1. single layer of NbOI$_2$-type NbOI$_2$, nonpolar phase at the polar phase's lattice constants, under +4% biaxial strain: r2SCAN+rVV10 (remark: not checked against measurements) E$_{rel}$ (reference: polar structure) 338.51 meV per 8-atom cell